First-principles data

CoZr3 (Cmcm, orthorhombic), +1.5% shear, axes [010] and [001] / PET-OMAD-S (machine-learned potential) / lowest optical phonon at the zone centre (negative if imaginary) 77.29 cm⁻¹
TaPd (P4/nmm), -1.6% uniaxial strain along [100] / r2SCAN / lowest optical phonon at the zone centre (negative if imaginary) 131.4 cm⁻¹
NaScBa2O4 (P4/mmm, tetragonal) / LDA / lowest optical phonon at the zone centre (negative if imaginary) 72.00 cm⁻¹
TaVPt2Al2 (P-4m2) / LDA / lowest optical phonon at the zone centre (negative if imaginary) 114.9 cm⁻¹
Cu3Au-type Ir3Nb / optB88-vdW / lowest optical phonon at the zone centre (negative if imaginary) 128.9 cm⁻¹
ScAuS2 (R-3m, rhombohedral) / SG4 / lowest optical phonon at the zone centre (negative if imaginary) 71.72 cm⁻¹
ZrHf2N (Cmmm, orthorhombic), ε = +2.4% along [010], all other strain components zero / PBEsol / lowest optical phonon at the zone centre (negative if imaginary) 114.3 cm⁻¹
MoMnIrNi (Pmmm) / MACE-MPA-0 (machine-learned potential) / lowest optical phonon at the zone centre (negative if imaginary) 125.8 cm⁻¹